Simulation summary

ordered Na0.5Li0.5ZnSb (P-4m2) by HSE06, on the structure from r2SCAN+rVV10 -> high-frequency dielectric constant (HSE06) 13.55
ordered K0.5Na0.5BeF3 (P1) by HSE06, on the structure from r2SCAN+rVV10 -> high-frequency dielectric constant (HSE06) 1.73
NaSn2Cl5 (I4/mcm) by HSE06, on the structure from r2SCAN+rVV10 -> high-frequency dielectric constant (HSE06) 4.14
K2Hf(BO3)2 (P-3m1) by HSE06, on the structure from r2SCAN -> high-frequency dielectric constant (HSE06) 2.69